Calculated properties

When a nanosheet of MoSSe3Te2W2 is calculated with HSE06 (remark: doubtful: it includes the strain energy of another functional's geometry), the mixing energy relative to isostructural W2MoS3Se3 and W2MoTe3Se3 sheets is 1.011 meV/atom.